Calculated properties

Crystal	Space group	System	Theory	Remark	Result
Cs₃NbF₈	I4̄2m, no. 121	-	r²SCAN	without LO-TO splitting	highest optical phonon frequency at Γ 568 1/cm
CoTeCl	C2/m	-	HSE06	-	theoretical minimum direct band gap 1.93 eV
RbBa2LuSi2O8	C2/c	-	r²SCAN	-	V/N 15.4 Å³/atom
In₂NbS₂	R3m, no. 160	-	LDA	-	formation enthalpy -0.81 eV atom⁻¹
TlY₂Te₆	I4/mmm, no. 139	wavelength: 633, thickness: 10	r2SCAN, from the optical spectrum	-	free-carrier plasma energy 5.67 eV
CaZnN	P4/nmm	-	r2SCAN+rVV10	-	V/N 15.4 Å³/atom
CaHg₃	P6₃/mmc, no. 194	-	GGA-PBEsol	-	ρ_max/ρ_min over crystal directions 1.20; phonon-limited resistivity along the most conductive direction at 300 K 17.65 μΩ·cm; resistivity of a square wire of width 8 nm at 300 K 28.3 μΩ·cm
SnI₂	C2/m, no. 12	-	optB86b-vdW	-	total magnetic moment per atom 0.00 Bohr magnetons per atom
RbPtTl	P4/nmm, no. 129	-	r2SCAN with the coupling to phonons	-	linear specific heat coefficient at the r2SCAN level 2.91 mJ/(mol K²)
NaLaSnI₃Br₃	P3, no. 143	-	r2SCAN+rVV10	-	density ρ 4.39 g cm⁻³; decomposition energy (negative if stable) 68 meV atom⁻¹; E_coh 3.40 eV atom⁻¹
ZrPI	R3̄m, no. 166	-	r²SCAN	or more	electron effective mass in the heaviest direction 50 m₀
TlSbSe₂	R3m, no. 160	-	r2SCAN, of the electrons alone, at long wavelengths	-	n 4.090; birefringence Δn 0.057